Computed values

* SnSiS₄ (space group I4̄): r²SCAN volume 25.5 Å³ per atom
* Sn2STeSe2 (space group Cm): r2SCAN+rVV10 volume 34.1 Å³ per atom